Calculated properties

The (112̄0) face of B₂PSb (space group No. 156) (5.2 Å film) was studied in PBEsol (remark: doubtful: it includes the strain energy of another functional's geometry), where its specific surface energy equals 1.14 J m-2.